r2SCAN predicts that SrMgPdSi2 in I-4m2 has a formation energy from the elements of -0.58 eV per atom.

r2SCAN predicts that Mg2NiN2 in Fmmm, #69 has a formation energy from the elements of -0.55 eV per atom.

r2SCAN gives AgAlSiS4 in I-4, #82 a formation energy from the elements of -0.86 eV per atom.

SOGGA gives RuNi4Al5 in P4/mmm a formation energy from the elements of -0.67 eV per atom.

HSE06 predicts that TiTaWAl in F-43m, #216 has a formation energy from the elements of -0.24 eV per atom.

PBEsol+SOC gives In2Al2AsBi3 in P3m1 a formation energy from the elements of 0.05 eV per atom.

PET-OMat-S (machine-learned potential) gives PbZnSnS3 in P3m1, #156 (remark: doubtful: it relaxed to a cell whose proportions differ from the given one's by over 8%) a formation energy from the elements of -0.46 eV per atom.

PBEsol gives Zr2Ir3Cd2 in R-3m, #166 a formation energy from the elements of -0.49 eV per atom.

r2SCAN predicts that CsSrGaCl6 in P312, #149 has a formation energy from the elements of -2.02 eV per atom.

LDA gives Pb2ZnSn2S5 in R-3m, #166 (remark: doubtful: it includes the strain energy of another functional's geometry) a formation energy from the elements of -0.50 eV per atom.

PET-OMat-S (machine-learned potential) gives Li2ReCl6 in R-3, #148 (remark: doubtful: it includes the strain energy of another functional's geometry) a formation energy from the elements of -1.34 eV per atom.

r2SCAN+D3(BJ) gives Ge3S5Se in Cm a formation energy from the elements of -0.32 eV per atom.